Formula  Space group  Functional  Density [g/cc]  Signed distance to the hull of all other phases (positive above) [meV/atom]  Cohesive energy per atom [eV atom⁻¹]
BaCuScS3  Cmcm  r2SCAN+rVV10  4.49  -72  5.22